* tin cadmium zinc oxide SnCdZnO3 (P-3m1, No. 164): LDA near-Fermi-level density of states (DOS, window half-width ≈ 0.4 eV) 0.122 states/eV per atom
* HfV2Rh9 (P-3m1): r2SCAN near-Fermi-level density of states (DOS, window half-width ≈ 0.4 eV) 0.672 states/eV per atom
* Ba2Zn4Al2SiGe (Amm2, No. 38): HSE06 near-Fermi-level density of states (DOS, window half-width ≈ 0.4 eV) 0.255 states/eV per atom, highest Γ-point phonon frequency of the simulation cell 333.3 cm⁻¹, enthalpy of mixing ΔH_mix from the I4mm end members BaZn2AlGe and BaZn2AlSi -0.387 meV per atom
* IrPtRh2 intermetallic (P2/m, No. 10): r2SCAN near-Fermi-level density of states (DOS, window half-width ≈ 0.4 eV) 1.341 states/eV per atom, highest Γ-point phonon frequency of the simulation cell 231.0 cm⁻¹, enthalpy of mixing ΔH_mix from the R-3m end members IrRh and PtRh 30.03 meV per atom